DFT results

r2SCAN predicts that SrCa2MgAu4 in No. 166 has a per-atom electron population of the occupied Au(5d) states of 9.8 and an occupied Au 5d band center relative to the Fermi level of -4.72 eV.
r2SCAN predicts that CoNi4Zn5 in No. 123 has a per-atom electron population of the occupied Co(3d) states of 7.9, an occupied Co 3d band center relative to the Fermi level of -2.39 eV, a per-atom electron population of the occupied Ni(3d) states of 9.1, an occupied Ni 3d band center relative to the Fermi level of -1.77 eV, a per-atom electron population of the occupied Zn(3d) states of 10 and an occupied Zn 3d band center relative to the Fermi level of -7.47 eV.